formula	symmetry	theory	CIE L*	CIELAB red-green coordinate a*	b* value	metric chroma C*ab
La2Y	P-3m1, #164	r2SCAN meta-GGA	84	0.00	-1	1
ScMg2Rh	P4mm	r2SCAN meta-GGA	76	3	1	3
BaScPt	P4/nmm, #129	r2SCAN+rVV10	78	-5	15	16
BaPtSn3	I4mm, #107	r2SCAN meta-GGA	79	-1	1	1
HfTiInC	P63mc, #186	r2SCAN meta-GGA	77	-1	5	5
Pd3Cu2Zn	P4/mmm, #123	r2SCAN meta-GGA	83	0.00	6	6
HfZr4C4	I4/m, #87	r2SCAN meta-GGA	73	-2	4	4
Mo6Cr7	R-3m, #166	r2SCAN meta-GGA	82	1	-1	2
Ta4W3	R-3m	r2SCAN meta-GGA	78	0.00	3	3
La2Ni4Cu5	Fmmm	r2SCAN meta-GGA	80	1	3	3
Ta2Nb5Pt	I4/mmm, #139	r2SCAN meta-GGA	84	1	4	4
Sc5SnSe4	I4/m, #87	r2SCAN meta-GGA	68	-3	2	3
LaYCu2Ge2	P-3m1, #164	r2SCAN meta-GGA	73	5	9	11
Y4AuCSb	Cmcm, #63	r2SCAN meta-GGA	70	-3	1	3
BaNdMn2O5	P4/mmm, #123	r2SCAN+U	39	-2	-9	9
SrRh6Si3As	P-6m2	r2SCAN meta-GGA	78	-2	6	6